[r2SCAN meta-GGA] HfCo6Ge6 (P6/mmm): absorption cross section per unit volume of a small sphere in water from 400 to 700 nm = 13 μm²/μm³, absorption cross section per unit volume of a small sphere in water from 700 to 1350 nm = 5.8 μm²/μm³
[r2SCAN meta-GGA] Ti4TaRh3 (P4/mmm): absorption cross section per unit volume of a small sphere in water from 400 to 700 nm = 12 μm²/μm³, absorption cross section per unit volume of a small sphere in water from 700 to 1350 nm = 5.0 μm²/μm³
[r2SCAN meta-GGA] ordered AuIn₀.₅Ga₀.₅ (P2₁/m, #11): absorption cross section per unit volume of a small sphere in water from 400 to 700 nm = 8.5 μm²/μm³, absorption cross section per unit volume of a small sphere in water from 700 to 1350 nm = 2.2 μm²/μm³
[r2SCAN meta-GGA] PdAgZn₂ (P4/mmm, #123): absorption cross section per unit volume of a small sphere in water from 400 to 700 nm = 41 μm²/μm³, absorption cross section per unit volume of a small sphere in water from 700 to 1350 nm = 0.80 μm²/μm³